DFT results

Compound & Symmetry & System & Theory & Result \\
\hline
HfZrN₂ & #187 & (0001) biaxial strain, ε∥ = +1.6%, ε⊥ = 0 & TPSS & D(E) averaged from about 0.2 eV below to about 0.2 eV above EF 0.249 states/eV per atom \\
GaInPAs & #160 & - & r2SCAN & calculated VBM–CBM gap 0.30 eV \\
Cu₂InGaS₄ & #82 & - & PET-MAD-S 1.6 (machine-learned potential) & volume 19.9 Å³ per atom \\
Sr₂TiNbO₆ & #123 & - & PW91 & formation energy from the elements -3.06 eV/atom \\